Computed values

HSE06 predicts that a boron interstitial (Bᵢ) in 4H-SiC (total magnetic moment 0 μB for q = +3 and 1 μB for q = +2, metastable configuration at q = +3) has a mass-weighted displacement ΔQ between the charge states (+3/+2) of 0.81 amu^½ Å and a largest displacement of an atom between the charge states (+3/+2) of 0.13 Å.

HSE06 predicts that sulfur replacing oxygen (SO) in monoclinic HfO₂ (P2₁/c) (O site type: 3 × Hf at mean 2.08 Å, spin polarization 0 μB at q = +6 and 1 μB at q = +5, metastable minimum used for q = +5) (remark: it has rearranged away from the named sites; the same atoms are lower as another defect; one charge is never the lowest (negative U); an unsure charge correction) has a mass-weighted displacement ΔQ between the charge states (+6/+5) of 3.98 amu^½ Å and a largest displacement of an atom between the charge states (+6/+5) of 0.40 Å.